K₃SrF₅ [P2₁/m] by r2SCAN => calculated density 2.99 g cm⁻³, decomposition energy (negative if stable) 31 meV/atom, E_coh 4.31 eV/atom
Mn16Be8AlSi23 [P4mm] by r2SCAN => calculated density 5.32 g cm⁻³, decomposition energy (negative if stable) 20 meV/atom, E_coh 4.28 eV/atom, total density of states (TDOS) at E_F 0.20 per eV per atom
Ba4Sm4Zn2Ni2Mn2Fe2O21 [P-4m2] by r2SCAN => calculated density 6.98 g cm⁻³, decomposition energy (negative if stable) 48 meV/atom
Al₃Si [P4/mmm] by r2SCAN => calculated density 2.85 g cm⁻³, decomposition energy (negative if stable) 225 meV/atom, E_coh 3.64 eV/atom, total density of states (TDOS) at E_F 0.38 per eV per atom